Simulation summary

Q: What does ωB97M-V//ωB97X-D3(BJ) give for gaseous Si(NMe2)2(NEtMe) (name: bis(dimethylamido)(ethylmethylamido)silicon)?
A: The r.m.s. radius of the orbital that loses an electron on vertical ionisation is 1.9 Å.

Q: What does DFT (r2SCAN) give for an O atom (bonded to 1 In, 1 Ga and 1 Zn; to 1 In, 1 Ga and 2 Zn without the defect; 1.61 Å from the defect) at interstitial H (charge +1; as a hydroxyl; nearest metals Zn at 2.3 Å, Ga at 2.4 Å, Ga at 2.7 Å, Zn at 2.9 Å and Zn at 3.1 Å) in amorphous multicomponent oxide with In, Ga and Zn cations in a mole ratio of 1:1:2 (remark: such values missed their lab check; a learned potential made the glass; includes a lasting rearrangement of the glass)?
A: The nuclear quadrupole coupling constant C_Q of ¹⁷O is -4.03 MHz and the quadrupole asymmetry parameter η is 0.54.

Task: estimate the DFT (r2SCAN) result for a Zn atom (bonded to 4 O; 3.82 Å from the defect) at an O vacancy (charge 0; the missing O was bonded to 1 In, 1 Ga and 2 Zn; nearest metals Ga at 1.5 Å, Zn at 1.7 Å, In at 2.3 Å, Zn at 2.6 Å and Zn at 3.3 Å) in InGaZnO4 in the amorphous phase (remark: such values missed their lab check; a learned potential made the glass).
Answer: ⁶⁷Zn quadrupolar coupling constant C_Q 22.7 MHz and quadrupole asymmetry parameter η 0.56

Q: What does r2SCAN-D4//ωB97X-D3(BJ) give for the gas-phase dissociative electron attachment e⁻ + i-C3F7CN → CF3CF(CF2)CN⁻ (much stretched) + F (parent molecule: heptafluoroisobutyronitrile) (remark: not checked against measurements)?
A: The minimum energy thermochemically required for the reaction at 0 K is 2.37 eV.